Hf(NMe2)4 adsorbed on fluorinated MgO(111), with 13.1 bridging F per nm², molecular adsorption, coverage 1.09 nm⁻² by r2SCAN+rVV10 (remark: a dense layer's value rather than a lone molecule's) => shortest nonbonded Hf···F distance between adsorbate Hf and surface F 3.55 Å, largest Hf-N bond length change upon adsorption 0.012 Å